EAM (force field) predicts that Fe2Co2PdNi3 in #25 (+2% (001) biaxial strain) has an elastic strain energy of 3.031 meV/atom and an avg. in-plane stress (+ = tension) of 1.769 GPa.
DFT (PBEsol) gives yttrium orthoaluminate in #148 a lattice parameter a of 5.213 Å, a unit-cell parameter c of 14.29 Å, a calculated density of 4.856 g/cm3, an average distance from each atom to its closest neighbor of 1.971 Å, a shortest Y–neighbor distance in the first coordination shell of 2.165 Å and a first-shell Y bond distance (max.) of 2.370 Å. In the lab, YAlO3 (perovskite, Pnma) shows a density of 5.37 g/cm³ (single crystal).
DFT (PBE) predicts that Ta3Nb3Pb2 in R32 (+2.4% biaxial strain in the (0001) plane) has a cell volume per atom of 19.7 Å^3/atom.
DFT (PBEsol) predicts that Cu3V2Sb4 in #194 has a cell volume per atom of 17.9 Å^3/atom.
DFT (PBE) predicts that FePtNi2 in #187 (-1.2% uniaxial strain parallel to [1-100]) has an electronic density of states near the Fermi level (within about 0.2 eV) of 1.043 states/eV per atom, an average Fermi velocity of 3.020 10⁵ m/s, a degree of spin polarisation around EF of -64.68 %, a highest spin moment of any atom of 2.714 μ_B, an elastic strain energy of 1.782 meV/atom and a σ (uniaxial, tension positive) of -3.486 GPa.
DFT (PBEsol) gives Li4Mg2PbSn in #166 (-3% uniaxial strain parallel to [0001]) a theoretical energy band gap of 0.00 eV.
PW91 predicts that AuCu3Ge4 in #10 has a heat of formation of 0.06 eV atom⁻¹.
DFT (PBE) predicts that Li2HfN2 in #164 has a cell volume per atom of 10.1 Å^3/atom.
HSE06 hybrid DFT predicts that wurtzite gallium nitride in #186 has a theoretical lowest direct bandgap of 2.949 eV. Experimentally, it has a band gap of 3.4 eV (bulk).
PET-MAD-S 1.6 (machine-learned potential) gives LuCdGe in #186 a cell volume per atom of 20.6 Å^3/atom.
DFT (PBE) predicts that PbSiCTe in #160 (remark: doubtful: the gap is so narrow that the bands may be inverted) has a hole conductivity effective mass (directional harmonic mean) of 0.518 m_0.
MACE-MPA-0 (machine-learned potential) gives Sn2CGe in #160 (+1.5% (0001) biaxial strain) an elastic strain energy of 3.191 meV/atom and an avg. in-plane stress (+ = tension) of 1.532 GPa.